gaseous Cr(CO)4; PBE0-D3(BJ); smallest Cr-C interatomic distance, central atom to ligand: 1.809 Å; maximum centre–ligand Cr–C bond distance: 1.890 Å; intrinsic atomic orbital partial charge on the central chromium: 0.43 e; atoms-in-molecules (AIM) charge of the central Cr atom: 1.12 e
gaseous Cr(CO)5(CNMe), CNMe: methyl isocyanide; PBE0-D3(BJ); smallest Cr-C interatomic distance, central atom to ligand: 1.870 Å; maximum centre–ligand Cr–C bond distance: 1.949 Å; intrinsic atomic orbital partial charge on the central chromium: 0.33 e; atoms-in-molecules (AIM) charge of the central Cr atom: 1.18 e
gaseous Cr(CO)5(NMe3); PBE0-D3(BJ); smallest Cr-C interatomic distance, central atom to ligand: 1.830 Å; maximum centre–ligand Cr–C bond distance: 1.883 Å; r(Cr-N) between the central atom and the ligand: 2.273 Å; intrinsic atomic orbital partial charge on the central chromium: 0.36 e; atoms-in-molecules (AIM) charge of the central Cr atom: 1.19 e